DFT (PBE) predicts that orthorhombic Ni₃Co₃Fe₂ (space group No. 47) ((001) in-plane biaxial strain of +3%) has a net magnetic moment of 1.5 μB/atom.

MACE-MPA-0 (machine-learned potential) predicts that a nanosheet of Ge₂P₂Te (under an in-plane biaxial strain of -2.4%) has a lowest optical phonon at the zone centre (negative if imaginary) of 22.12 cm⁻¹.

MACE-MPA-0 (machine-learned potential) gives trigonal TiSi₃C₄ (space group No. 156) (under 1.5 GPa pressure) a volume of 11 Å³/atom.

DFT-LDA predicts that monoclinic cobalt phosphorus trisulfide (space group No. 12) (remark: doubtful: it includes the strain energy of another functional's geometry) has a formation energy of -0.4 eV/atom.